First-principles data

At the DFT-r2SCAN level, a gallium-on-boron substitution (GaB) in hexagonal TiB₂ (P6/mmm, no. 191) (rich limits from the elemental reference phases or the onset of spontaneous vacancy formation, neglecting secondary compound phases) (remark: not checked against measurements; may not be converged with the cell's size) shows a Ga impurity formation energy in the Ti-rich limit, referenced to bulk Ga of 2.46 eV and a Ga impurity formation energy in the B-rich limit, referenced to bulk Ga of 4.14 eV.